Crystal & Case & Functional & Remark & Distance from the Mo atom to its nearest neighbour, Se (charge +3) [Å] & Displacement of the Mo atom from the lattice site (charge +3) [Å] & Distance from the Mo atom to its nearest neighbour, Se (charge +2) [Å] & Displacement of the Mo atom from the lattice site (charge +2) [Å] & Distance from the Mo atom to its nearest neighbour, Se (charge 0) [Å] & Displacement of the Mo atom from the lattice site (charge 0) [Å] \\
\hline
orthorhombic Sb2Se3 & molybdenum substitutional on antimony (MoSb), 4c site, 5-fold coordinated by selenium, average site–Se distance 2.84 Å & r2SCAN+rVV10 & this charge state isn't settled & 2.28 & 0.70 & 2.28 & 0.77 & 2.48 & 0.28 \\